## Co (P63/mmc), in uniaxial strain normal to (10-10), lateral lattice held
PBEsol results
remark: past the first instability in PBEsol
magnetic moment (per 2-atom cell, at 15% tensile strain): 3.38 μB
magnetic moment (per 2-atom cell, at 18% tensile strain): 3.43 μB
magnetic moment (per 2-atom cell, at 21% tensile strain): 3.48 μB
magnetic moment (per 2-atom cell, at 24% tensile strain): 3.53 μB
magnetic moment (per 2-atom cell, at 27% tensile strain): 3.56 μB
magnetic moment (per 2-atom cell, at 30% tensile strain): 3.59 μB

## Mo (Im-3m), ordered alloy with Mn substituting for 1 of 16 Mo atoms, neutral Mo15Mn cell of symmetry Pm-3m, in tension along [100], other stresses relaxed
r²SCAN results
magnetic moment (per 16-atom cell, at 0% tensile strain): 2.49 μB
magnetic moment (per 16-atom cell, at 1% tensile strain): 2.5 μB
magnetic moment (per 16-atom cell, at 2.5% tensile strain): 2.54 μB
magnetic moment (per 16-atom cell, at 5% tensile strain): 2.63 μB
magnetic moment (per 16-atom cell, at 7.5% tensile strain): 2.78 μB
magnetic moment (per 16-atom cell, at 10% tensile strain): 2.92 μB